## Ag3Al(001) (C2/c), film thickness 7.0 Å
r2SCAN meta-GGA results
WF: 4.63 eV

## GaSn2Bi(110) (I-42d), film thickness 4.5 Å
mBEEF results
remark: doubtful
WF: 4.29 eV

## Lu2Pt(010) (Pnma), film thickness 4.6 Å
r2SCAN meta-GGA results
WF: 2.88 eV

## ordered NbW0.8Mo0.2(110) (P4/mmm), film thickness 9.1 Å
HSE06 hybrid DFT results
WF: 4.71 eV

## Pt2In3, (0001) film, about 11 Å thick
optB88-vdW results
remark: doubtful
WF: 4.41 eV

## Te2Se (R3m), sheet, 4 layers
rVV10 results
remark: doubtful
WF: 5.84 eV

## Au7Ag2In2(110) (C2/m), film thickness 18.6 Å
r2SCAN meta-GGA results
WF: 4.45 eV

## LaPtAs(11-20) (P-6m2), film thickness 10.8 Å
HSE06 hybrid DFT results
WF: 3.69 eV

## TiV2Se6, neutral vacancy on the vanadium sublattice in a sheet, calculated in a cell of 27 atoms
WC results
WF: 5.56 eV

## NbPd2Al3(101) (P4/mmm), film thickness 8.5 Å
MS-PBEl results
WF: 4.27 eV

## HfZrCuSi4, slab model of the (001) surface, ~7 Å thick, indexed on the ordered crystal's axes, outermost Cu replaced by Ag
DFT (PBEsol) results
WF: 4.35 eV

## MoRuAl(110) (I4mm), film thickness 8.3 Å
BEEF-vdW results
WF: 4.76 eV

## NaPoSe2(101) (I41/amd), film thickness 10.7 Å
TM results
WF: 3.86 eV

## MgLa2(110) (P4/mmm), film thickness 5.3 Å
r2SCAN+SOC results
WF: 3.07 eV

## LaAu(001) (Pnma), film thickness 5.9 Å
HSE06 hybrid DFT results
WF: 2.58 eV

## CeRuSn (C2/m), (010) surface, 9.5 Å film
r2SCAN+rVV10 results
WF: 3.87 eV

## MgAu8Al2(110) (C2/m), film thickness 7.7 Å
DFT (PBEsol) results
WF: 4.97 eV

## Ta8Ru(110) (I4/mmm), film thickness 20.7 Å
BEEF-vdW results
WF: 4.99 eV

## Pd8Zn2Sb (C2/m), (110) surface, 3.9 Å film
r2SCAN+SOC results
WF: 4.69 eV

## VW4Si3 (I4/mcm), (101) surface, 8.6 Å film
HSE06 hybrid DFT results
WF: 4.49 eV

## AgCu2(110) (I4/mmm), film thickness 3.8 Å
vdW-DF-C09 results
remark: doubtful
WF: 4.68 eV

## TiAgAl2(100) (I-4m2), film thickness 5.8 Å
r2SCAN+SOC results
WF: 4.09 eV

## VW2GeSi5 (Fmm2), (100) surface, 6.8 Å film
HSE06 hybrid DFT results
remark: doubtful
WF: 4.15 eV

## Y2Pt (Pnma), (001) surface, 17.4 Å film
HSE06 hybrid DFT results
WF: 2.73 eV

## Cu5Sb, slab model of the (010) surface, thickness ~8 Å, Pb replacing the outermost Sb atoms
DFT (PBEsol) results
WF: 4.36 eV

## Zr8Sn (I4/mmm), (110) surface, 20.4 Å film
HSE06 hybrid DFT results
WF: 3.89 eV

## IrIn3 (Pnma), (110) surface, 5.5 Å film
HSE06 hybrid DFT results
WF: 4.25 eV

## TiMo2(11-20) (P-3m1), film thickness 8.8 Å
r2SCAN+rVV10+SOC results
WF: 4.53 eV

## Hf3Mn2Pd (P4/mmm), (110) surface, 9.0 Å film
DFT (PBEsol) results
WF: 4.26 eV

## TaNb2WC4(11-20) (R3m), film thickness 7.8 Å
r2SCAN meta-GGA results
WF: 4.00 eV

## MnFe3(0001) (P63/mmc), film thickness 3.9 Å
r2SCAN meta-GGA results
WF: 4.45 eV

## MnPd4(110) (I4/m), film thickness 12.9 Å
DFT (PBEsol) results
remark: not the ground state
WF: 4.83 eV